First-principles data

threefold-coordinated oxygen vacancy adjacent to La in HfO2 at Δμ(O) = −4.5 eV / hybrid DFT (HSE06) / first-electron relaxation energy 1.06 eV / photoionization energy of the first trapped electron 3.06 eV / binding energy Eb 1.04 eV